DFT results

| Crystal | Symmetry | System | Method | Result |
|---|---|---|---|---|
| Y3Au7Ge4 | C2/m | - | r2SCAN | Y 4d electron count per atom (filled states) 2.1; centre of gravity of the occupied Y 4d states with respect to the Fermi energy -2.94 eV; Au 5d electron count per atom (filled states) 9.6; centre of gravity of the occupied Au 5d states with respect to the Fermi energy -5.12 eV; Ge 4s electron count per atom (filled states) 1.5; centre of gravity of the occupied Ge 4s states with respect to the Fermi energy -9.07 eV |
| LiCd2GaSe4 | I-4 | - | r2SCAN+rVV10 | computed band gap 1.78 eV |
| CsRbPuBr6 | Cc | - | r2SCAN+U | size of the Rb NMR quadrupolar coupling CQ 1.49 MHz; highest Rb NQR frequency 0.790 MHz |
| Ni5Zn3 | Cmmm | - | r2SCAN | avg. Bader charge (Ni) -0.16 e; avg. Bader charge (Zn) 0.26 e |
| IrSb | P63/mmc | 121Sb Mössbauer spectrum | r2SCAN | isomer shift at Sb nuclei (InSb standard) 1.71 mm/s; electric quadrupole interaction parameter eQV_zz for antimony -2.09 mm/s; principal component of the electric field gradient at the antimony site 4.77 ×10²¹ V/m²; (Vxx − Vyy)/Vzz at the Sb site 0.00 |
| K2CdPb | Cmcm | - | r2SCAN shifted to the HSE06 gap | index of refraction along a at a wavelength of 589 nm 2.11; refractive index n along [010] at λ = 589 nm 3.16; c-axis refractive index at 589 nm 3.16 |
| Y2PdGa2 | P4/mbm | - | r2SCAN | ρλ product along the least favorable axis 30.0 ×10⁻¹⁶ Ω m² |
| Ni5Pt6Sb | Immm | - | r2SCAN | Ni-3d N(EF) per eV per Ni atom 1.11; Pt-5d N(EF) per eV per Pt atom 0.47; Sb-5s N(EF) per eV per Sb atom 0.096; Sb-5p N(EF) per eV per Sb atom 0.22 |
| La2CoZnBi | P4/mmm | - | r2SCAN+rVV10 | density of states at the Fermi level with spin-orbit coupling 0.33 per eV per atom |
| ZrCrZn11 | C2/m | - | r2SCAN | largest sphere-integrated spin magnetisation 3.25 μB |
| Mg2TaNi3Bi3 | Cc | - | HSE06 | computed band gap 0.42 eV |
| RhBi | Pnma | - | r2SCAN | plasma frequency 3.37 eV; square root of the mean-square Fermi velocity 4.47 ×10⁵ m/s; resistivity–mean free path product (ρλ) 21.3 ×10⁻¹⁶ Ω m²; lowest Drude plasma frequency 3.05 eV; plasma frequency along the direction where it is highest 3.79 eV; ρ × λ (best axis) 18.0 ×10⁻¹⁶ Ω m² |